First-principles data

a-ZrF₄, reaction Zr(py)* + 4 F* → Zr vacancy + ZrF4(py)(g) (py = pyridine) at a top Zr atom (originally bonded to 6 F), surface area of 1.39 nm² per cell by rev-vdW-DF2//r²SCAN+rVV10 (remark: not checked against measurements; one site of one small amorphous model) → energy cost of releasing the etch product from the surface into the gas phase 2.78 eV
MnCl₂(101̄4) slab, reaction MnBr2* → Mn vacancy + MnBr2(g) at a top Mn atom (originally bonded to 5 Cl), surface area of 1.58 nm² per cell by HSE06-D3(BJ)//r²SCAN+rVV10 (remark: not checked against measurements) → energy cost of releasing the etch product from the surface into the gas phase 3.08 eV
α-AlF3(01-12) at its fivefold site, reaction Al(CH3COO)3* → Al vacancy + Al(CH3COO)3(g) at a top Al atom (originally bonded to 5 F), 1.92 nm² cell by ωB97M-V//r²SCAN+rVV10 (remark: not checked against measurements; a state may be metastable) → energy cost of releasing the etch product from the surface into the gas phase 5.73 eV
NiCl₂(101̄4) with a single NiCl₂ unit added, reaction NiI2* → NiI2(g) at the added Ni atom (originally bonded to 4 Cl), surface area of 1.44 nm² per cell by ωB97M-V//r²SCAN+rVV10 (remark: not checked against measurements; a lower magnetic state may exist) → energy cost of releasing the etch product from the surface into the gas phase 1.43 eV
HfF₄(100) slab, reaction Hf(N2H4)* + 4 F* → Hf vacancy + HfF4(N2H4)(g) at a top Hf atom (originally bonded to 6 F), surface area of 1.52 nm² per cell by HSE06-D3(BJ)//r²SCAN+rVV10 (remark: not checked against measurements) → energy cost of releasing the etch product from the surface into the gas phase 4.02 eV
GaF3(01-12) at its fivefold site, reaction Ga(CH3CN)* + 3 F* → Ga vacancy + GaF3(CH3CN)(g) at a top Ga atom (originally bonded to 5 F), 2.01 nm² cell by rev-vdW-DF2//r²SCAN+rVV10 (remark: not checked against measurements) → energy cost of releasing the etch product from the surface into the gas phase 4.29 eV
F-covered monoclinic HfO₂(1̄11), 18.3 F atoms/nm², reaction Hf(CH3COO)3* + F* → Hf vacancy + HfF(CH3COO)3(g) at a top Hf atom (originally bonded to 6 F; already out on the surface, 6.3 Å from its lattice site), rebuilt surface, 1.31 nm² simulation cell by HSE06-D3(BJ)//r²SCAN+rVV10 (remark: not checked against measurements; includes a rearrangement of the surface; the last uptake includes an O atom's return to its site; the surface has many rebuilt forms, and lower ones may exist; the surface is metastable, as it has a lower form) → energy cost of releasing the etch product from the surface into the gas phase 4.00 eV
(100) surface of β-ZrF₄ with one ZrF₄ unit added, reaction ZrBr4* → ZrBr4(g) at the added Zr atom (originally bonded to 6 F), surface area of 1.54 nm² per cell by ωB97M-V//r²SCAN+rVV10 (remark: not checked against measurements; a state may be metastable) → energy cost of releasing the etch product from the surface into the gas phase 1.47 eV